Relaxed structures from a DFT study of these cases:
- the etch step (*Ge)(*Si)(*SiH)GeH + F2(g) → (*Si)(*SiH)GeHF + *GeF (F2 breaking the Ge-Ge back bond) on Si0.5Ge0.5(100)-(2×1), with one H on each dimer atom
- the etch step F2(g) → F (on a further Si) + F (on the site's own Ge), with the surface's Si-Ge and Ge-Si parted, and Si-Ge formed (the first reaction of F2 near the Ge-Ge back bond of (*Ge)(*Si)(*SiH)GeH) on Si0.5Ge0.5(100)-(2×1), with one H on each dimer atom

They can include metastable forms, forms that only their symmetry keeps from distorting, and reference structures, such as a clean host or a free molecule. Many lattices were held, and may come from another functional. Learned potentials proposed many of the starting structures, and made any amorphous part.

A slab (2 F, 28 Ge, 24 H and 28 Si atoms), relaxed in r2SCAN+rVV10 with the first 32 atoms held:
82
Lattice="11.0667 0 0 0 11.0667 0 0 0 27.5" pbc="T T F"
H 3.598 0.842 6.015
H 9.121 0.841 6.005
H 4.704 1.916 6.021
H 10.257 1.954 6.036
H 0.807 3.582 6.037
H 6.372 3.599 6.017
H 1.93 4.685 6.029
H 7.483 4.721 6.046
H 9.133 6.326 6.044
H 3.584 6.371 6
H 4.724 7.489 6.036
H 10.237 7.505 6.044
H 0.831 9.102 6.049
H 6.342 9.119 6.042
H 1.928 10.234 6.017
H 7.467 10.225 6.018
Ge 2.767 0 6.959
Ge 8.3 0 6.959
Si 0 2.767 6.959
Ge 5.533 2.767 6.959
Ge 2.767 5.533 6.959
Si 8.3 5.533 6.959
Si 0 8.3 6.959
Si 5.533 8.3 6.959
Si 1.383 1.383 8.343
Ge 6.917 1.383 8.343
Si 4.15 4.15 8.343
Ge 9.683 4.15 8.343
Si 1.383 6.917 8.343
Si 6.917 6.917 8.343
Ge 4.15 9.683 8.343
Ge 9.683 9.683 8.343
Ge 11.024 0.077 9.732
Si 2.707 2.839 9.699
Si 0.06 5.518 9.725
Ge 5.555 5.499 9.7
Ge 2.751 8.273 9.742
Si 8.311 8.27 9.714
Si 5.543 11.045 9.712
Ge 8.327 2.74 9.795
Ge 4.095 1.387 10.979
Si 1.349 9.732 10.984
Si 6.935 4.151 11.084
Ge 9.742 6.895 11.098
Ge 6.923 9.647 11.126
Si 9.698 1.404 11.246
Si 1.358 4.183 11.212
Ge 4.193 6.874 11.173
Si 2.708 11.038 12.299
Ge 5.508 2.75 12.379
Si 8.277 5.518 12.4
Ge 0.11 8.389 12.477
Si 0.014 2.766 12.609
Si 5.566 8.26 12.555
Ge 8.302 11.03 12.622
Ge 2.786 5.571 12.724
Si 3.892 9.52 13.634
Si 1.408 1.236 13.811
Ge 6.684 1.283 13.934
Ge 9.538 4.143 13.911
Si 6.94 6.796 13.854
Ge 2.062 7.727 13.906
Si 9.718 9.593 13.933
Ge 4.2 4.014 14.004
Si 4.798 0.189 15.049
Ge 3.212 2.062 15.153
Ge 7.661 3.173 15.184
Si 6.038 5.017 15.151
Ge 8.707 7.778 15.154
Si 0.22 10.788 15.183
H 0.561 6.085 15.414
Si 10.165 5.852 15.492
Ge 1.479 8.868 15.987
H 10.73 0.41 16.384
H 5.204 10.843 16.425
H 5.707 5.448 16.54
H 8.219 8.231 16.546
H 2.791 2.366 16.607
H 8.1 2.841 16.626
H 2.686 9.067 16.92
F 9.84 5.294 16.964
F 0.275 8.093 17.044

A slab (2 F, 28 Ge, 24 H and 28 Si atoms), relaxed in r2SCAN+rVV10 with the first 32 atoms held:
82
Lattice="11.0667 0 0 0 11.0667 0 0 0 25" pbc="T T F"
H 3.598 0.842 6.015
H 9.121 0.841 6.005
H 4.704 1.916 6.021
H 10.257 1.954 6.036
H 0.807 3.582 6.037
H 6.372 3.599 6.016
H 1.93 4.685 6.029
H 7.483 4.721 6.046
H 9.133 6.326 6.044
H 3.584 6.371 6
H 4.724 7.489 6.036
H 10.237 7.505 6.044
H 0.831 9.102 6.049
H 6.342 9.119 6.042
H 1.928 10.234 6.016
H 7.467 10.225 6.018
Ge 2.767 0 6.959
Ge 8.3 0 6.959
Si 0 2.767 6.959
Ge 5.533 2.767 6.959
Ge 2.767 5.533 6.959
Si 8.3 5.533 6.959
Si 0 8.3 6.959
Si 5.533 8.3 6.959
Si 1.383 1.383 8.343
Ge 6.917 1.383 8.343
Si 4.15 4.15 8.343
Ge 9.683 4.15 8.343
Si 1.383 6.917 8.343
Si 6.917 6.917 8.343
Ge 4.15 9.683 8.343
Ge 9.683 9.683 8.343
Si 2.74 2.766 9.641
Si 0.039 5.538 9.692
Ge 5.532 5.548 9.727
Ge 2.756 8.283 9.748
Si 8.257 8.302 9.727
Si 5.549 11.04 9.728
Ge 11.06 0.048 9.769
Ge 8.328 2.746 9.79
Ge 4.125 1.375 11.012
Si 1.337 4.068 11.008
Si 6.95 4.193 11.063
Ge 9.717 6.943 11.059
Si 1.423 9.732 11.068
Si 9.69 1.388 11.237
Ge 4.153 6.923 11.238
Ge 6.853 9.645 11.224
Si 2.744 0.016 12.413
Ge 5.569 2.776 12.358
Ge 2.74 5.333 12.445
Si 8.269 5.592 12.378
Si 11.064 2.824 12.516
Ge 0.105 8.371 12.472
Ge 8.336 11.025 12.658
Si 5.448 8.315 12.757
Si 1.428 1.43 13.766
Ge 1.319 6.694 13.823
Ge 6.833 1.433 13.941
Ge 4.254 4.097 13.91
Ge 9.611 4.26 13.851
Si 6.998 6.879 13.896
Si 9.827 9.648 13.978
Si 3.948 9.804 13.992
F 2.832 7.209 14.685
Si 4.968 0.518 15.127
Ge 3.241 2.256 15.13
Si 6.063 5.1 15.122
Si 0.303 10.996 15.141
Ge 7.765 3.327 15.17
Si 10.549 6.02 15.189
Ge 8.855 7.794 15.171
Ge 2.195 9.642 15.761
H 10.779 0.577 16.35
F 1.24 8.227 16.311
H 5.319 0.16 16.533
H 5.678 5.478 16.512
H 2.79 2.616 16.563
H 8.196 2.992 16.616
H 10.912 5.576 16.561
H 8.439 8.147 16.616
H 2.875 10.03 17.09
